Calculated properties

Within PBEsol, a 180° domain wall on the (100) plane of Pca2_1 HfO2 (with the tetragonal pattern kept and the polar layers in register) (remark: not checked against measurements) is found to have a wall energy of 239.3 mJ/m², a barrier for the whole wall to move one step (with oxygen crossing the cation plane) of 902.6 mJ/m² and a change in polarization across the wall (with oxygen crossing the cation plane) of 135.6 μC/cm².